r²SCAN predicts that NbW8 (space group R-3) has a modulus of rigidity (G) of 147 GPa and a modulus of elasticity in tension of 378 GPa.